Computed values

We ran r²SCAN+SOC on monoclinic WO3 [P21/c] and found that its electron effective mass m* is 0.48 m_0. When WO3 (P21/c) is measured, the electron mass is 0.9 m_e (298 K, approximate value).
When TaTi$_3$C$_3$ [Cmcm] (+1.6% biaxial strain parallel to (010)) is calculated with DFT-PBEsol, the average volume per atom is 11.6 Å³/atom.
When SnSi$_2$ [Fm$\bar{3}$m] is calculated with DFT-PBEsol, the average volume per atom is 22.6 Å³/atom.
When RuO$_4$ [C2/c] (uniaxial strain ε = +1.5% along [100]) is calculated with rev-vdW-DF2, the median energy of optical excitations is 4.324 eV, the elastic strain energy is 0.019 meV/atom and the uniaxial stress (+ tensile, − compressive) is 0.302 GPa.
When LaSnSbO6 [#162] is calculated with DFT-PBEsol, the E$_f$ is -2.22 eV per atom.
We ran DFT-PBEsol on Pd$_6$FeHf [P4/mmm] (-1.6% biaxial strain parallel to (001)) and found that its unit-cell parameter a is 3.833 Å, its unit cell dimension c is 7.920 Å, its ρ is 12.45 g/cc, its nearest-neighbor distance averaged over all atoms is 2.711 Å, its minimum first-shell distance around Hf is 2.711 Å and its largest Hf–ligand distance in the first coordination shell is 2.790 Å.
When HfZr2CoNi2Al3 [Amm2] (+1% biaxial strain in the (001) plane) is calculated with PBEsol+DMFT, the largest long-lived d-shell local moment in the paramagnetic state is 0.126 Bohr magnetons, the largest unscreened (instantaneous) d-shell local moment is 1.356 Bohr magnetons and the quasiparticle mass renormalization is 1.122.
We ran HISS+SOC on C54 TiGe$_2$ and found that its density of electronic states g(E) within roughly 0.2 eV on either side of the Fermi level is 0.248 states/eV per atom.
When NbBi$_2$KO$_6$ [R3] is calculated with MACE-MPA-0 (machine-learned potential), the Hill shear modulus is 21.16 GPa, the polycrystalline Young's modulus (Hill) is 57.57 GPa, the single-crystal elastic constant C11 is 119.4 GPa, the single-crystal elastic constant C12 is 88.24 GPa, the single-crystal elastic constant C13 is 37.42 GPa and the single-crystal elastic constant C33 is 85.63 GPa.
When CuPt$_7$ [Fm$\bar{3}$m] (at a pressure of 5 GPa) is calculated with DFT (LDA), the density of electronic states g(E) within roughly 0.2 eV on either side of the Fermi level is 1.174 states/eV per atom.
When Na$_2$CsSb [R3m] is calculated with DFT-HSE06, the ρ is 2.894 g/cc, the nearest-neighbor distance averaged over all atoms is 3.268 Å, the unit-cell parameter a is 5.410 Å, the unit cell dimension c is 20.41 Å and the mean bond length between the Sb site and its 6 nearest neighbours is 3.175 Å.
When In2TeS [Ima2] (+2.4% biaxial strain in the (001) plane, other dimensions held) is calculated with rev-vdW-DF2, the elastic strain energy is 6.312 meV/atom and the half-trace of the in-plane stress tensor (compression negative) is 1.326 GPa.
We ran r²SCAN+rVV10 on Y$_2$MgSiO$_6$ [R$\bar{3}$] and found that its E$_f$ is -3.56 eV per atom.
We ran MACE-MPA-0 (machine-learned potential) on GaPd$_2$S$_3$ [Cm] and found that its compression modulus is 66 GPa.
When InPd$_2$Hf [P4/mmm] (uniaxial strain ε = +1.5% along [100]) is calculated with DFT-HSE06, the average volume per atom is 18.2 Å³/atom.
We ran DFT (LDA) on TiMoSe$_4$ [Cmmm] and found that its density of electronic states g(E) within roughly 0.2 eV on either side of the Fermi level is 0.759 states/eV per atom.